First-principles data

Task: estimate the DFT-PBE result for NiPdCo [P3m1] (-2% equibiaxial strain in (11-20)).
Answer: volume 12.3 Å³ per atom